Calculated properties

Q: What does PBEsol ΔSCF on r2SCAN+rVV10 geometries give for an F atom (in C5HF6O2; bonded to C; one of 6 alike) of reacted hexafluoroacetylacetone (enol) (split into C5HF6O2 (on Hf) and H (on O)) on hydroxylated (001) surface of monoclinic HfO₂ with 7.6 bridging OH groups per nm² (coverage 0.95 per nm²) (remark: not checked against measurements; other products may be lower)?
A: The core-level F 1s binding-energy shift (relative to F bonded to C in gaseous Hhfac, a mean over 6 such atoms) is -1.29 eV.